formula, system, functional, remark, isotropic component of the aluminum-27 hyperfine interaction [MHz], ²⁷Al anisotropic hyperfine constant b (A∥ = a + 2b) [MHz]
AlN, "complex formed by a N vacancy defect and Al-site Si, charge -3, spin 1/2, about Cs symmetry, nucleus: Al with 3 N at 1.91 to 1.93 Å and 1 Si at 2.33 Å, 2.33 Å from the atom with the most spin, mean of 2 alike", HSE06, the isotropic part lacks core polarization, 90.5, 8.88